Task: estimate the r2SCAN result for Ti6RhTe2 [P-62m].
Answer: reflectance dip wavelength 510 nm and reflectivity at the dip wavelength 51 %

Task: estimate the r2SCAN result for SrMnOSe [P21/m].
Answer: Néel transition temperature 85 K, magnetic ordering temperature in the mean-field approximation 711 K, Curie–Weiss θ -1050 K, magnon bandwidth 56 meV, max. magnon speed 14 km s⁻¹ and minimum spin-wave velocity 6.1 km s⁻¹